DFT results

[r2SCAN+U shifted to the HSE06 gap] FeGa2SnO6 [P1]: refractive index at 589 nm nearly normal to the ab plane = 2.04, refractive index n at 10° from [100] (λ = 589 nm) = 2.08, refractive index for 589 nm light polarised at an angle of 24° to the b-axis = 2.08
[r2SCAN+rVV10 shifted to the HSE06 gap] InBr2F [C2/m]: refractive index for 589 nm light polarised parallel to the b-axis = 1.79, refractive index n for 589 nm light polarised at 46° to the c axis = 1.85, refractive index n at 28° from [100] (λ = 589 nm) = 1.93
[r2SCAN shifted to the HSE06 gap] Li2InSbS4 [P2/m]: refractive index n for 589 nm light polarised at 9° to the c axis = 3.11, refractive index for 589 nm light polarised parallel to the b-axis = 3.42, RI at 589 nm (almost normal to the bc plane) = 3.73
[r2SCAN+rVV10 shifted to the HSE06 gap] NaAgHfCl6 [P-31c]: ordinary-ray index of refraction at a wavelength of 589 nm = 1.86, refractive index n in the crystallographic c direction at λ = 589 nm = 1.83